First-principles data

r²SCAN+SOC predicts that hexagonal GaGe5 in P-6m2, no. 187 has a heat of formation of 0.51 eV/atom.
HSE06 predicts that tetragonal Sc4TiC4 in I4/m, no. 87 (remark: doubtful: it includes the strain energy of another functional's geometry) has a heat of formation of -0.51 eV/atom.